DFT results

[LAK on r2SCAN geometries] cubic SiC (3C, F-43m) with 6.25% of the silicon atoms replaced by tellurium (3.0×10²¹ cm⁻³), periodic charge-neutral doping, pristine r2SCAN lattice constants, SOC not included (remark: the same calculation in HSE06 missed its lab check): calculated shift in band-gap energy when the undoped host is given as many electrons, balanced by a uniform positive background charge = -0.204 eV, electron optical mass in the jellium-doped pure host at equal carrier density = 0.457 mₑ, unscreened ħω_p (undoped host, same electron count, jellium background) = 4.27 eV
[ωB97M-V//ωB97X-D3(BJ)] product complex of the gas-phase ligand exchange Ta((CH3)3CN)(N(CH3)2)3 + AlH3 → TaH((CH3)3CN)(N(CH3)2)2 + AlH2(N(CH3)2), in the singlet electronic state (remark: not checked against measurements): H_rel (298 K, separated reactants as zero) = -183.2 kJ mol⁻¹
[ωB97M-V without VV10//ωB97X-D3(BJ)] gaseous InFI, name: fluoroiodoindium: permanent dipole moment = 2.65 D
[HSE06//r2SCAN+rVV10] previously adsorbate-free (111) face of bixbyite-structure In₂O₃ carrying 20.3 hydrogen adatoms per square nanometer, 1.78 nm^2 surface supercell (remark: a rebuilt layer, which a real surface needn't reach; electrons probably enter the slab's conduction band, so it's sensitive to the cell and method): valence-band maximum (VBM) of the upper half-slab on the absolute vacuum scale = -5.13 eV, CBM of the slab's upper half vs. vacuum = -2.40 eV
[r2SCAN+rVV10//rev-vdW-DF2] adlayer of CH₃O on the Si termination of NiSi₂(111), cell cross-section 1.15 nm^2 (remark: not checked against measurements; the surface itself rearranges): adsorbate formation energy, averaged over all adsorbates at 8.7/nm², with respect to CH₄(g), H₂O(g) and H₂(g) = 0.18 eV, adsorbate formation energy, averaged over all adsorbates at 9.5/nm², with respect to CH₄(g), H₂O(g) and H₂(g) = 0.27 eV
[HSE06] nitrogen incorporated in place of oxygen in an amorphous oxide of In, Ga and Zn in the atomic ratio 2:2:1, O site, original bond lengths 1.83 Å (Ga), 1.99 Å (Zn), 2.18 Å (In) (remark: a learned potential made the glass; not checked against measurements, and a related check on crystals missed; the RPA puts such levels lower in energy; one site in one model): Ec − ε(1-/1+) = 0.79 eV
[r²SCAN] InGaZnO₄ (amorphous, low density, 5.53 g/cm³), O atom (bonded to 2 In and 2 Zn; 3.98 Å from the defect) at an O vacancy holding one H (charge -1; as H on metal; the missing O was bonded to 3 In and 1 Ga; nearest metals Ga at 2.0 Å, In at 2.2 Å, In at 2.3 Å, In at 2.7 Å and In at 3.0 Å) (remark: not checked against measurements; a learned potential made the glass; metals trap two of the electrons, and in HSE06 such forms are almost never as stable as charge +1; without the cell's charged background, about 0.2 eV higher per unit of positive charge; with the core hole its sign may differ): O 1s binding energy shift in the initial-state approximation, relative to the O mean in the pristine film = -0.26 eV, initial-state chemical shift of the O 1s XPS binding energy from the same atom's defect-free value = 0.20 eV
[r²SCAN] amorphous In-Zn oxide (In:Zn = 1:5), O atom (bonded to 4 Zn; 3.63 Å from the defect) at interstitial H (charge -1; as H on metal; nearest metals Zn at 1.6 Å, Zn at 1.7 Å, Zn at 2.4 Å, Zn at 2.6 Å and Zn at 3.1 Å) (remark: such values missed their lab check; a learned potential made the glass; usually not the lowest form at this charge): ¹⁷O quadrupole coupling constant (C_Q) = 1.45 MHz, EFG asymmetry parameter η = 0.86